| crystal | case | functional | remark | Zn 2p3/2 core ionization energy (relative to the vacuum level of the surface with no adsorbate, calibrated using one experimental peak) [eV] |
|---|---|---|---|---|
| amorphous SiO₂ bearing 4.1 OH groups per square nanometer | Zn atom (bonded to 3 O of the surface) of the adsorbed product of the step O-H* + O-ZnMe* → (O)2Zn* + CH4 (earlier: ZnMe2 binds at O-H and loses Me as CH4), θ = 0.69 nm⁻² | PBEsol ΔSCF on r²SCAN+rVV10 geometries | its lab check passed, but had no case like this; one small patch, and a learned potential made the glass; the surface is metastable, as it has a lower form; its calibration, in a metal, may not carry over; the product may have lower forms | 1028.77 |
| clean wz-ZnO(101̄0) surface | surface Zn atom (bonded to 3 O, and to F of the adsorbate; 0.2 Å above the adsorbate-free surface's top heavy atom; one of 2 alike) beside reacted ClF3 (split into ClF2 (on O and Zn) and F (on Zn)), θ = 0.75 nm⁻² | PBEsol ΔSCF on r²SCAN+rVV10 geometries | its lab check passed, but had no case like this; its calibration, in a metal, may not carry over; other products may be lower | 1026.78 |